Computed values

formula; method; remark; log10 of the upper limit to the high-pressure-limit rate constant (s⁻¹) at 200 °C; log10 of the upper limit to the high-pressure-limit rate constant (s⁻¹) at 300 °C; log10 of the upper limit to the high-pressure-limit rate constant (s⁻¹) at 400 °C
the gas-phase reaction MoHF5 → MoF5 + H; a collision-limit estimate on CCSD(T)//PBE0-D3(BJ); not checked against measurements; 3.7; 6.0; 7.7
gas-phase reaction Zr(vinyl)4 → Zr(vinyl)3 + vinyl; a collision-limit estimate on ωB97M-V//PBE0-D3(BJ); not checked against measurements; -15.9; -9.9; -5.6